First-principles data

With transition-state theory on r²SCAN+rVV10, we obtain for the reaction Ru(EtCp)2 → RuC14H17* + H* (Ru(EtCp)2 = bis(ethylcyclopentadienyl)ruthenium) at a full inhibitor layer of butanethiol (bound by BuSH → C4H9S* + H*; 0.7 per nm²) on dried amorphous SiO2 surface exposing strained Si sites (free OH density 1.4 nm⁻²) (1.45 nm² supercell, gas pressure 10 Pa) (remark: not checked against measurements; from a constrained structure, not a true saddle; one patch of a glass that a learned potential made; the product can fall back, so it assumes a further step that takes 1 s; the slab has a lower form; with estimated vibrations) a log10 of the net rate per site in s⁻¹, ignoring competing reactions (150 °C) of -17.6, a log10 of the net rate per site in s⁻¹, ignoring competing reactions (250 °C) of -17.3 and a log10 of the net rate per site in s⁻¹, ignoring competing reactions (350 °C) of -17.1.

Calculations on the reaction O-H* + HfCl4 → O-HfCl3* + HCl at a full inhibitor layer of benzotriazole (bound by benzotriazole + OH* → C6H4N3* + H2O; 4.2 per nm²), less one molecule per cell, on amorphous HfO2 with 6.7 OH per nm² (1.19 nm² cell, gas at 10 Pa) with transition-state theory on optB88-vdW//r²SCAN+rVV10 (remark: not checked against measurements; an unconfirmed saddle; one patch of a glass that a learned potential made; with estimated vibrations) yield a log10 of the net rate per site in s⁻¹, ignoring competing reactions (150 °C) of -0.8, a log10 of the net rate per site in s⁻¹, ignoring competing reactions (250 °C) of -1.0 and a log10 of the net rate per site in s⁻¹, ignoring competing reactions (350 °C) of -1.1.

With transition-state theory on r²SCAN+rVV10, we obtain for the reaction RuO4 → RuO3* + O* at a full inhibitor layer of diethyl sulfide (bound by Et2S → C2H5S* + C2H5*; 2.2 per nm²), less one molecule per cell, on clean TiN(100) surface (1.78 nm² supercell, gas pressure 10 Pa) (remark: not checked against measurements; from a constrained structure, not a true saddle; no saddle was found; other bonds change too; with estimated vibrations) a log10 of the net rate per site in s⁻¹, ignoring competing reactions (150 °C) of 4.3, a log10 of the net rate per site in s⁻¹, ignoring competing reactions (250 °C) of 4.3 and a log10 of the net rate per site in s⁻¹, ignoring competing reactions (350 °C) of 4.2.

With transition-state theory on rev-vdW-DF2//r²SCAN+rVV10, we obtain for the reaction [C6H6N]* + Hf(MeCp)2Me2 → Me* + [C6H6N]Hf(MeCp)2Me (Hf(MeCp)2Me2 = dimethylbis(methylcyclopentadienyl)hafnium) at a full inhibitor layer of aniline (bound by aniline → C6H6N* + ½ H2; 5.4 per nm²), less one molecule per cell, on bare Cu(111) surface (1.48 nm² supercell, gas pressure 10 Pa) (remark: not checked against measurements; a higher saddle may lie on the way; a lower path may exist; a surface atom is drawn up, over an unknown barrier; an inhibitor lifts off the surface, over an unknown barrier; an unconfirmed saddle; with estimated vibrations) a log10 of the net rate per site in s⁻¹, ignoring competing reactions (150 °C) of -20.7, a log10 of the net rate per site in s⁻¹, ignoring competing reactions (250 °C) of -17.2 and a log10 of the net rate per site in s⁻¹, ignoring competing reactions (350 °C) of -14.8.